- Ir5Zn2GeB2 in P4/mbm: r²SCAN Drude plasma frequency 3.68 eV, √⟨v_F²⟩ 7.34 ×10⁵ m/s, electrical resistivity times electron MFP 28.2 ×10⁻¹⁶ Ω m², lowest plasma frequency ωp 2.98 eV, largest intraband plasma frequency 4.78 eV, ρλ product along the best axis 17.6 ×10⁻¹⁶ Ω m²